Calculated properties

We ran MS0 on Hf2Ir2Co2SnAl in P-4m2, tetragonal and found that its DOS near E_F (about ±0.2 eV) is 0.245 states/eV per atom, its DOS spin polarization near E_F is 99.99 % and its maximum site-projected spin moment is 1.536 μB.
We ran DFT (r2SCAN) on Ba4SbTe2I in P2 and found that its calculated band-gap energy is 0.85 eV.
We ran MACE-MPA-0 (machine-learned potential) on the W-Ni compound WNi7 in I4/mmm, tetragonal and found that its elastic stiffness c44 is 124.7 GPa, its Poisson's ratio (Voigt–Reuss–Hill average) is 0.303, its polycrystalline longitudinal elastic wave velocity v_l is 5.580 km s⁻¹, its transverse elastic wave velocity in the polycrystal is 2.968 km s⁻¹ and its Θ_D (elastic) is 437.8 K.
We ran DFT-PBEsol on ZrMnRhGe (zirconium manganese rhodium germanide) in F-43m, cubic (fixed TiMnRhGe cell) and found that its Hill-averaged shear modulus G_H is 119.6 GPa, its E_VRH is 319.2 GPa, its elastic stiffness c11 is 486.6 GPa, its elastic stiffness c12 is 239.2 GPa and its elastic stiffness c44 is 116.9 GPa.
We ran PET-MAD-S 1.6 (machine-learned potential) on In3Ga3PSb5 in Pmm2, orthorhombic (under biaxial strain of -2.4% in the (001) plane) and found that its cell volume per atom is 24.4 Å³ per atom.
When the Ni-Ag-Ga compound Ni4AgGa in Cmmm, orthorhombic is calculated with MACE-MPA-0 (machine-learned potential) (remark: without LO-TO splitting), the highest Γ-point phonon frequency is 240 1/cm.
When ordered TiSi0.5Ge0.5O4 in I-4m2, tetragonal (fixed Hf2SiGeO8 cell) is calculated with DFT (r2SCAN), the calculated band-gap energy is 2.60 eV.
We ran hybrid DFT (HSE06) on MgAgP (magnesium silver phosphide) in P4/nmm, tetragonal and found that its bulk modulus B_0 is 83 GPa.
When the Dy-Pd-Cu-Au compound DyPdCu3Au in R3m, rhombohedral is calculated with DFT-PBEsol, the ρ_calc is 11.89 g/cm^3, the mean nearest-neighbour distance is 2.633 Å, the length of lattice vector a is 5.002 Å, the unit-cell edge length c is 12.69 Å and the avg. NN distance at the Pd site (16 neighbors) is 3.005 Å.
We ran DFT-PBEsol on ordered Y2Se0.5Te2.5 in C2/m, monoclinic ((010) biaxial strain, ε_∥ = +2.4%, ε_⊥ = 0) and found that its DOS near E_F (about ±0.2 eV) is 0.163 states/eV per atom, its energy difference ΔE with respect to the unstrained lattice is 8.442 meV per atom and its avg. in-plane stress (+ = tension) is 1.694 GPa.
When the Zr-Ti-Mo-Co compound ZrTiMoCo in P4mm, tetragonal is calculated with DFT-PBEsol, the ρ_calc is 7.923 g/cm^3, the mean nearest-neighbour distance is 2.675 Å, the length of lattice vector a is 3.142 Å, the unit-cell edge length c is 6.243 Å and the avg. NN distance at the Zr site (14 neighbors) is 2.925 Å.
We ran hybrid DFT (HSE06) on TaNb2WSe8 (tantalum niobium tungsten selenide) in P-6m2, hexagonal (remark: doubtful: it includes the strain energy of another functional's geometry) and found that its ΔE_f is -0.87 eV atom⁻¹.
We ran r2SCAN+rVV10 on Cs2CoSeSF in Cm, monoclinic (-1% strain applied along the [11-20] axis) (remark: doubtful) and found that its directionally averaged hole effective mass (harmonic mean) is 3.165 m_e.
When ordered In0.25Al0.75P0.75Sb0.25 in Pmm2, orthorhombic is calculated with DFT (r2SCAN), the cell volume per atom is 23.8 Å³ per atom.
When the Ni-Ag-Cu compound Ni2AgCu5 in C2/m, monoclinic (under biaxial strain of -1% in the (010) plane) is calculated with DFT-PBEsol, the DOS spin polarization near E_F is -7.46 %, the maximum site-projected spin moment is 0.127 μB and the avg. in-plane stress (+ = tension) is -2.737 GPa.
When Na8SF6 in R-3, rhombohedral is calculated with DFT (r2SCAN), the calculated band-gap energy is 3.53 eV.
When L12 NbRu3 is calculated with PET-OMat-S (machine-learned potential), the cell volume per atom is 14.8 Å³ per atom.
We ran MACE-MPA-0 (machine-learned potential) on the Nb-Ir-Co compound NbIr2Co in Amm2, orthorhombic and found that its cell volume per atom is 14.3 Å³ per atom.
We ran DFT (r2SCAN) on TaW2B4 (tantalum tungsten boride) in Immm, orthorhombic (shear strain of +1.12% between the [100] and [010] directions) and found that its DOS near E_F (about ±0.2 eV) is 0.292 states/eV per atom, its energy difference ΔE with respect to the unstrained lattice is 1.013 meV per atom and its σ_shear is 2.949 GPa.
When InCuO (indium copper oxide) in Cmme, orthorhombic (at 2.5 gigapascals) is calculated with DFT (r2SCAN), the DOS near E_F (about ±0.2 eV) is 0.117 states/eV per atom.
When C8H24Ga2N2 in P2_1/c, monoclinic is calculated with rVV10, the Hill-averaged shear modulus G_H is 4.39 GPa, the E_VRH is 11.54 GPa and the Poisson's ratio (Voigt–Reuss–Hill average) is 0.314.
We ran DFT-PBEsol on V2GaS4 (vanadium gallium sulfide) in Fd-3m, cubic (remark: not the ground state) and found that its maximum site-projected spin moment is 1.944 μB, its Poisson's ratio (Voigt–Reuss–Hill average) is 0.403, its polycrystalline longitudinal elastic wave velocity v_l is 5.359 km s⁻¹, its transverse elastic wave velocity in the polycrystal is 2.164 km s⁻¹ and its Θ_D (elastic) is 279.8 K.
When TiSiO4 in I41/a is calculated with hybrid DFT (HSE06), the calculated band-gap energy is 4.16 eV.
When the Mn-Co compound MnCo7 in Fm-3m, cubic (at 9 gigapascals) is calculated with PBEsol+DMFT, the largest paramagnetic-state d-shell local moment at long times is 1.852 μB, the largest instantaneous d-shell moment m_inst is 2.629 μB and the QP mass enhancement is 2.156.